Formula & Symmetry & Case & Theory & Remark & Electron affinity χ [eV] \\
\hline
Sr2CaP4 & Fdd2 & (010) slab, 4.3 Å film & DFT-r2SCAN & - & 1.6 \\
FrNa2AsS4 & I-42m & (100) slab, 7.2 Å film & DFT-r2SCAN & - & 3.1 \\
Ba2CaS3 & Immm & (001) surface, 13.0 Å film & DFT-HSE06 & - & 1.1 \\
WMoSeTe3 & Pmn21 & ultrathin sheet, 2 layers & HSEsol & doubtful & 4.2 \\
Pb3SSe2 & C2/c & (010) slab, 19.2 Å film & DFT-HSE06 & - & 4.0 \\
Ca2CdSb2 & Pnma & (001) slab, 8.7 Å film & AM05 & - & 2.4 \\
InClBr2 & C2 & ultrathin sheet, 2 layers & rVV10 & - & 4.9 \\
CdZnO2 & Cmc21 & (010) slab, 6.3 Å film & DFT-PBEsol & - & 5.2 \\
Ga2BN2P & Imm2 & (100) slab, 8.0 Å film & PBEsol+D3(BJ) & - & 3.9 \\
Ga5N2As2Sb & R3m & (11-20) slab, 3.7 Å film & TM & - & 3.6 \\
Ca2VO4 & - & film with its surfaces parallel to the (010) planes, about 14 Å thick (on the ordered crystal's own axes) & DFT (LDA) & - & 2.5 \\
FrGaS2 & C2/c & (001) slab, 10.9 Å film & TASK & - & 1.2 \\